DFT results

When CsTbCdSe3 (Cmcm) is calculated with AM05, the formation energy is -1.4 eV/atom.